{"compound": "ScAlN₂", "space_group": "R3̄m", "system": "(0001) in-plane biaxial strain of +1.6%", "method": "DFT (LDA)", "CBM effective mass [m_e]": 0.36}